First-principles data

PBEsol ΔSCF on r²SCAN+rVV10 geometries gives a surface Hf atom (bonded to 6 O, and to Cl of the adsorbate; 2.4 Å below the adsorbate-free surface's top heavy atom) beside reacted HCl (split into Cl (on Hf) and H (on O)) on hydroxyl-terminated monoclinic HfO2 (-111) (terminal OH: 2.3 nm⁻², bridging OH: 2.3 nm⁻², H2O: 2.3 nm⁻²) (surface concentration Γ = 0.76 nm⁻²) (remark: its lab check passed, but had no case like this; other products may be lower; less sure for a transition metal in a compound) a ΔBE(Hf 4f7/2) vs. the substrate peak of 0.22 eV.